Simulation summary

According to optB86b-vdW on r2SCAN geometries, Ca in solid solution in niobium trialuminide (I4/mmm, tetragonal) (rich limits set by the pure elements or spontaneous vacancies, ignoring other compounds) (remark: the same calculation in r2SCAN missed its lab check) has an activation energy for Al-vacancy-mediated diffusion at equilibrium under Nb-rich conditions, referenced to the most stable site of 2.91 eV and an activation energy for Al-vacancy-mediated diffusion at equilibrium under Al-rich conditions, referenced to the most stable site of 5.16 eV.